DFT results

Q: What does HSE06 ΔSCF give for a Si atom (bonded to 3 O at 1.63 to 1.66 Å and 1 Si at 2.39 Å; 1.8 Å from the defect's centre; 0.1 Å into the amorphous SiO2 from the interface) at a Si vacancy (charge +1; spin moment 1 μB; 0.6 Å into the Si from the interface) in a stack of model 3 of the SiO₂/Si(001) interface (remark: atoms' shifts narrowly missed their lab check; one small model of the interface; the mean of any spin-split line; includes a wider rearrangement of the stack; atoms move off their sites; not converged with the cell's size; the frozen core made Si's shifts 12% too large in test molecules)?
A: The ΔEB(Si 2p) relative to the same atom in the defect-free system is 3.48 eV.